According to r2SCAN+rVV10, the reaction O-H* + AlMe3 → O-AlMe2* + CH4 (first ligand exchange) on amorphous Al2O3 with 7.2 OH per nm² (1.11 nm² cell) (remark: one patch of a glass that a learned potential made) has an interatomic distance of the newly created Al-O bond in the reaction product of 1.84 angstrom.

According to r2SCAN+rVV10, the reaction O-H* + AlMe3 → O-AlMe2* + CH4 (first ligand exchange) on GaAs(110), outermost Ga atoms each bonded to one OH, outermost As atoms each bonded to one H (surface cell area 1.35 nm²) has an interatomic distance of the newly created Al-O bond in the reaction product of 1.76 angstrom.

According to r2SCAN+rVV10, the reaction Si-O-H* + AlMe3 → Si-O-AlMe2* + CH4 (next cycle's ligand exchange; following O-H* + SiCl4 → O-SiCl3* + HCl and then O-SiCl3* + H2O → O-SiCl2(OH)* + HCl and then O-SiCl2(OH)* + H2O → O-SiCl(OH)2* + HCl and then O-SiCl(OH)2* + H2O → O-Si(OH)3* + HCl; the grafted Si is bonded to one O of the surface) on α-cristobalite SiO2(101) surface with 4.9 single silanol groups/nm² (1.63 nm² surface cell) has an Al–O interatomic distance for the new bond in the product structure of 1.77 angstrom.

According to r2SCAN+rVV10, the reaction AlMe2(OiPr) → AlMe(OiPr)* + Me* (dissociative adsorption) on clean m-HfO2(-111) (1.31 nm² surface cell) has an Al–O interatomic distance for the new bond in the product structure of 1.78 angstrom and a C–Hf interatomic distance for the new bond in the product structure of 2.26 angstrom.